{"formula": "MgPt2In", "sg": "Pmm2", "xc": "BLYP", "average volume per atom [Å³/atom]": 18.2}